DFT results

| formula | symmetry | system | theory | remark | VBM depth below vacuum [eV] | measured |
|---|---|---|---|---|---|---|
| NaLaO2 | - | (110) film, about 8 Å thick, with Lu for the outermost La | r²SCAN | - | 4.5 | - |
| Na2ThF6 | P-62m | (10-10) surface, 10.4 Å film | r²SCAN | - | 8.4 | - |
| Bi₃Sb₅S₆Se₆ | - | nanosheet | rVV10 | doubtful | 5.4 | - |
| rhombohedral SnCdTe₂ | R3̄m | (112̄0) slab, 8.7 Å thick film | GGA-PBEsol | - | 4.4 | - |
| orthorhombic zinc germanium dinitride | - | (1 0 0) slab, 13.6 Å thick film | GGA-PBEsol | - | 5.5 | - |
| rhombohedral LiScTe₂ | R3m | (112̄0) slab, 4.6 Å thick film | GGA-PBE | - | 5.6 | - |
| zinc blende gallium mononitride | - | (1 1 0) slab, 9.7 Å thick film | LDA | - | 6.1 | GaN (P63mc): ionisation energy 7.5 eV (p-type; sum of electron affinity and band gap) |
| tantalum iridium tetratelluride (TaIrTe₄) | - | nanosheet | optB88-vdW | - | 4.5 | - |
| stannic sulfide (SnS₂) | - | nanosheet | GGA-PBEsol | - | 6.7 | - |
| NiAs-type MgTe | P63/mmc | (10-10) surface, 7.2 Å film | PBE+D4 | - | 5.6 | - |
| orthorhombic Li₄AlTaO₆ | Amm2 | (0 1 0) slab, 10.3 Å thick film | GGA-PBEsol | - | 5.1 | - |
| monoclinic Sn₄S₇Se | Cm | nanosheet, layer number N = 1 | PBE+D3(BJ) | doubtful | 6.4 | - |
| hexagonal Sc₂SeTe₂ | P6̄m2 | (112̄0) slab, 4.4 Å thick film | GGA-PBE | - | 5.0 | - |
| hexagonal cadmium(II) telluride | - | (101̄0) slab, 12.1 Å thick film | GGA-PBE | - | 5.3 | CdTe (F-43m): ionisation energy 5.8 eV |
| ScAlN₂ | - | film, in (112̄0) orientation,, thickness ≈ 9 Å, indexed as {110} in the underlying cubic cell, B substituted for the outermost Al | GGA-PBEsol | - | 3.7 | - |
| MgGeN2 | P3m1 | (11-20) surface, 6.4 Å film | SCAN | - | 5.3 | - |